Simulation summary

Calculations on Ti on Zr's site in monoclinic ZrO2 (space group P21/c) (charge +1, spin 1/2, about C1 symmetry, nucleus: Zr with 7 O at 2.04 to 2.26 Å, 2.26 Å from the atom with the most spin) with PBEsol on HSE06 geometries (remark: hardly checked against measurements for such a metal; a lower, rearranged state exists; the isotropic part lacks core polarization) yield an axial ⁹¹Zr hyperfine coupling b (A∥ = a + 2b) of 0.22 MHz.